Simulation summary

Compound & Case & Method & Remark & Total in-plane IR intensity per cell (both components added) [km/mol] \\
\hline
hydroxylated (101) face of α-cristobalite SiO2 with 4.9 OH nm⁻² present as single silanols & band of the O-H stretch of OH bonded to Hf (the 2nd highest in wavenumber of 3 such; one mode per cell) at the reacting site before the step Hf-O-H* + InMe3 → Hf-O-InMe2* + CH4 (earlier: HfCl4 binds at O-H and loses Cl as HCl, then H2O replaces the grafted group's Cl with OH, releasing HCl (three times)), computational cell 1.6 nm² in area & DFT (PBEsol) & not checked against measurements; rough, from few k-points & 140 \\